Calculated properties

* gadolinium cuprate (103) surface (I4/mmm, no. 139): r²SCAN (remark: may be polar) surface energy γ 1.25 J/m2
* LiBa3Mg (Pmc21): PBEsol calculated VBM–CBM gap 0.00 eV
* MoYN3 (C2/c, no. 15), vanadium substituting for Mo: r2SCAN, against HSE06's band edges defect donor level below the conduction band edge 1.86 eV, acceptor ionisation energy (EA − EV) 1.12 eV, deepest defect level measured from the nearest band edge 1.12 eV
* AgPdHf4 (P4/mmm, no. 123): PBEsol bulk elastic modulus 136 GPa